Computed values

ordered Ge1.5Si1.5N4 (space group P-6) / PBE / computed band gap: 3.45 eV
In2YAlN4 (space group Fmm2) / PET-OMat-S+D3(BJ) (machine-learned potential) / energy relative to the I-4 order: -10.88 meV/atom
InSbS3, 2D form / revTPSS / electron affinity: 4.51 eV
wurtzite GaN (space group P63mc), on the lattice of AlN / GW (G0W0@PBE) / computed smallest direct gap: 3.479 eV; vs measured: unstrained GaN (P63mc): band gap = 3.45 eV (298 K, direct)